Calculated properties

With r2SCAN+rVV10, we obtain for LaIrI in P-3m1 an I NQCC (absolute value) of 49.7 MHz and a highest NQR transition frequency for I of 14.9 MHz.
Calculations on LiV2Se4 in C2/m with r2SCAN meta-GGA yield a V NQCC (absolute value) of 3.79 MHz and a highest NQR transition frequency for V of 0.746 MHz.
With r2SCAN+rVV10, we obtain for Cs2VAs2 in Ibam a V NQCC (absolute value) of 3.43 MHz, a highest NQR transition frequency for V of 0.731 MHz, an electric field gradient Vzz at As of 13.6 ×10²¹ V/m², an EFG asymmetry parameter η at the As site of 0.45, an As NQCC (absolute value) of 102 MHz and a highest NQR transition frequency for As of 52.9 MHz.
With r2SCAN meta-GGA, we obtain for Ba3MgTaNbO9 in P3m1 a Ta NQCC (absolute value) of 201 MHz, a highest NQR transition frequency for Ta of 43.0 MHz, an electric field gradient Vzz at Nb of 1.11 ×10²¹ V/m², an EFG asymmetry parameter η at the Nb site of 0.00, a Nb NQCC (absolute value) of 8.58 MHz and a highest NQR transition frequency for Nb of 1.43 MHz.
With r2SCAN meta-GGA, we obtain for Ti2CoAl3 in P63/mmc a Co NQCC (absolute value) of 0.875 MHz, a highest NQR transition frequency for Co of 0.187 MHz, an electric field gradient Vzz at Al of -1.38 ×10²¹ V/m², an EFG asymmetry parameter η at the Al site of 0.50, an Al NQCC (absolute value) of 4.90 MHz and a highest NQR transition frequency for Al of 1.41 MHz.
Calculations on Cs2MgCrS4 in Fddd with r2SCAN+rVV10 yield a Mg NQCC (absolute value) of 6.65 MHz, a highest NQR transition frequency for Mg of 1.98 MHz, an electric field gradient Vzz at Cr of -0.75 ×10²¹ V/m², an EFG asymmetry parameter η at the Cr site of 0.81, a Cr NQCC (absolute value) of 2.72 MHz and a highest NQR transition frequency for Cr of 1.50 MHz.
With r2SCAN meta-GGA, we obtain for LaCu2Ga3 in P6/mmm a Cu NQCC (absolute value) of 4.13 MHz, a highest NQR transition frequency for Cu of 2.07 MHz, an electric field gradient Vzz at Ga of -3.78 ×10²¹ V/m², an EFG asymmetry parameter η at the Ga site of 0.93, a Ga NQCC (absolute value) of 15.6 MHz and a highest NQR transition frequency for Ga of 8.89 MHz.
Calculations on CsLuS2 in R-3m with r2SCAN+rVV10 yield a Lu NQCC (absolute value) of 400 MHz, a highest NQR transition frequency for Lu of 85.7 MHz, an electric field gradient Vzz at S of -0.51 ×10²¹ V/m², an EFG asymmetry parameter η at the S site of 0.00, a S NQCC (absolute value) of 0.856 MHz and a highest NQR transition frequency for S of 0.428 MHz.
Calculations on MAB phase Mo2AlB2 in Cmmm with r2SCAN meta-GGA yield an Al NQCC (absolute value) of 1.52 MHz, a highest NQR transition frequency for Al of 0.434 MHz, an electric field gradient Vzz at B of -0.42 ×10²¹ V/m², an EFG asymmetry parameter η at the B site of 0.91, a B NQCC (absolute value) of 0.417 MHz and a highest NQR transition frequency for B of 0.236 MHz.
Calculations on Y6ZnBi2 in P-62m with r2SCAN+rVV10 yield a Bi NQCC (absolute value) of 11.6 MHz and a highest NQR transition frequency for Bi of 1.94 MHz.
Calculations on SrZnOS (strontium zinc oxysulfide) in Pbca with r2SCAN meta-GGA yield a Zn NQCC (absolute value) of 17.5 MHz, a highest NQR transition frequency for Zn of 5.11 MHz, an electric field gradient Vzz at O of 6.60 ×10²¹ V/m², an EFG asymmetry parameter η at the O site of 0.63, an O NQCC (absolute value) of 4.09 MHz and a highest NQR transition frequency for O of 1.15 MHz.
With r2SCAN meta-GGA, we obtain for CaTi2O5 in Cmcm a Ti NQCC (absolute value) of 13.1 MHz and a highest NQR transition frequency for Ti of 2.62 MHz.
Calculations on CaLa2Pd4Ga2 in C2/m with r2SCAN meta-GGA yield a La NQCC (absolute value) of 31.5 MHz, a highest NQR transition frequency for La of 6.75 MHz, an electric field gradient Vzz at Ga of 9.07 ×10²¹ V/m², an EFG asymmetry parameter η at the Ga site of 0.15, a Ga NQCC (absolute value) of 37.5 MHz and a highest NQR transition frequency for Ga of 18.8 MHz.
With r2SCAN meta-GGA, we obtain for LiBa2CoH6 in P-3m1 a Ba NQCC (absolute value) of 39.2 MHz, a highest NQR transition frequency for Ba of 19.6 MHz, an electric field gradient Vzz at Co of 0.093 ×10²¹ V/m², an EFG asymmetry parameter η at the Co site of 0.21, a Co NQCC (absolute value) of 0.943 MHz and a highest NQR transition frequency for Co of 0.201 MHz.
Calculations on Li2MgSiSe4 in Pmn21 with r2SCAN meta-GGA yield a Mg NQCC (absolute value) of 1.88 MHz, a highest NQR transition frequency for Mg of 0.556 MHz, an electric field gradient Vzz at Si of 0.153 ×10²¹ V/m² and an EFG asymmetry parameter η at the Si site of 0.56.
Calculations on Mg30ZnTiO32 in P4/mmm with r2SCAN+U yield a Ti NQCC (absolute value) of 34.5 MHz and a highest NQR transition frequency for Ti of 7.39 MHz.